formula, symmetry, system, method, remark, result
Mo, Im-3m, off-center N on Mo's site, PBEsol, not checked against measurements, defect formation energy relative to the lowest-energy N site 1.02 eV
the gas-phase dissociation GaOF → GaF + O, -, -, ωB97M-V//ωB97X-D3(BJ), not checked against measurements, bond cleavage energy at 0 K 2.63 eV
monoclinic HfO2, -, "hydrogen–hydrogen complex (H(i)–H(i)), charge +1, spin 1/2, about C1 symmetry, nucleus: Hf with 7 O at 2.05 to 2.26 Å, 5.64 Å from the atom with the most spin", DD-PBE0 on HSE06 geometries, this charge is never the stable one, Voronoi spin population of the atom 0.009 electrons
Si-I, -, "zinc–iron complex (Zn(Si)–Fe(i)), charge -1, spin 3/2, about C3v symmetry, nucleus: Si with 4 Si at 2.35 to 2.36 Å, 4.61 Å from the atom with the most spin, mean of 3 alike", DD-PBE0 on HSE06 geometries, -, Voronoi spin population of the atom 0.005 electrons